## tetragonal SrSc2Pd3 (P4/mmm, No. 123)
DFT (r2SCAN) results
remark: metallic, and in good metals electrons carry most of the heat
B/G ratio: 2.78
longitudinal wave velocity: 4.21 km s⁻¹
transverse speed of sound: 2.08 km s⁻¹
average sound speed v_avg: 2.33 km s⁻¹
Debye characteristic temperature: 255 K
glass limit of κ_lat: 0.63 W/(m·K)

## ZrNi4Pd (F-43m)
DFT (r2SCAN) results
remark: metallic, and in good metals electrons carry most of the heat
B/G ratio: 2.08
longitudinal wave velocity: 5.93 km s⁻¹
transverse speed of sound: 3.21 km s⁻¹
average sound speed v_avg: 3.58 km s⁻¹
Debye characteristic temperature: 456 K
glass limit of κ_lat: 1.3 W/(m·K)

## Ba4Nb3VO12 (Im-3m)
r²SCAN+U results
remark: metallic, and in good metals electrons carry most of the heat
B/G ratio: 1.62
longitudinal wave velocity: 6.67 km s⁻¹
transverse speed of sound: 3.88 km s⁻¹
average sound speed v_avg: 4.31 km s⁻¹
Debye characteristic temperature: 536 K
glass limit of κ_lat: 1.4 W/(m·K)

## monoclinic MnPd4Bi (C2/m, No. 12)
DFT (r2SCAN) results
remark: metallic, and in good metals electrons carry most of the heat
B/G ratio: 4.97
longitudinal wave velocity: 3.87 km s⁻¹
transverse speed of sound: 1.54 km s⁻¹
average sound speed v_avg: 1.75 km s⁻¹
Debye characteristic temperature: 204 K
glass limit of κ_lat: 0.60 W/(m·K)